Calculated properties

SnSiO4 (Pmma), at 3 GPa by GLLB-SC (remark: doubtful) => hole mass (harmonic mean over directions) 1.825 m_e
Pb2SnTiO6 (P4mm) by PBE => hole mass (harmonic mean over directions) 0.644 m_e
Sr2TiSnO6 (I4/m), +3% uniaxial strain along [001] by rev-vdW-DF2 (remark: doubtful) => hole mass (harmonic mean over directions) 2.092 m_e
KCoO2 (Cmme), +1% biaxial strain in the (110) plane by PBEsol (remark: doubtful) => hole mass (harmonic mean over directions) 1.041 m_e
Ba2MgCl4I2 (I4/mmm), at 2 GPa by PBEsol => hole mass (harmonic mean over directions) 1.103 m_e
In3Ga2P3As2 (Imm2), +1.5% biaxial strain in the (010) plane by r²SCAN => hole mass (harmonic mean over directions) 0.120 m_e, energy relative to the unstrained cell 4.872 meV/atom, mean in-plane stress, positive in tension 2.098 GPa
Ga5Al3Se8 (P3m1) by r2SCAN+rVV10 => hole mass (harmonic mean over directions) 0.412 m_e
MgZn4O5 (Imm2), +2.4% uniaxial strain along [010] by r²SCAN (remark: doubtful) => hole mass (harmonic mean over directions) 0.747 m_e
beta-quartz silica by AM05 (remark: doubtful) => hole mass (harmonic mean over directions) 2.956 m_e
Ruddlesden-Popper Sr2ZrO4 (I4/mmm) by RPBE => hole mass (harmonic mean over directions) 1.554 m_e
Mg4GeSnO8 (P3m1) by PBE => hole mass (harmonic mean over directions) 5.001 m_e
HfZrSnGeO8 (Pm), -1.5% uniaxial strain along [001] by PBEsol => hole mass (harmonic mean over directions) 1.762 m_e, energy relative to the unstrained cell 1.230 meV/atom, uniaxial stress, positive in tension -1.999 GPa
InGa3P3As (Cm), -3% biaxial strain in the (001) plane, other dimensions held by PBEsol => hole mass (harmonic mean over directions) 0.180 m_e, energy relative to the unstrained cell 24.28 meV/atom, mean in-plane stress, positive in tension -6.144 GPa
zirconium silicate (ZrSiO4) (I4_1/amd), +3% biaxial strain in the (100) plane by PW91 => hole mass (harmonic mean over directions) 2.442 m_e
CdMg3S3Te (P3m1), +1% biaxial strain in the (0001) plane by r²SCAN => hole mass (harmonic mean over directions) 0.510 m_e, energy relative to the unstrained cell 1.284 meV/atom, mean in-plane stress, positive in tension 0.858 GPa
B1 rubidium hydride, -3% biaxial strain in the (001) plane, other dimensions held by LDA => hole mass (harmonic mean over directions) 0.697 m_e, energy relative to the unstrained cell 6.237 meV/atom, mean in-plane stress, positive in tension -1.442 GPa